Calculated properties

gaseous Pd(OH)(hfac)⁻, doublet, anion of: (hexafluoroacetylacetonato)(hydroxo)palladium by ωB97X-D3(BJ) => Hirshfeld charge on Pd 0.39 e, q_Hirshfeld(OH) -0.56 e, net Hirshfeld charge on the coordinated hfac -0.82 e, Hirshfeld spin population on the Pd atom 0.86, Hirshfeld Nα − Nβ for the hydroxo ligand 0.07, hfac Hirshfeld spin 0.07